DFT results

Task: estimate the HSE06 result for a (101) film of Sc5Cu4Al (about 13 Å thick ({510} on the underlying cubic axes)).
Answer: N(E) within ~0.2 eV of EF 0.468 states/eV per atom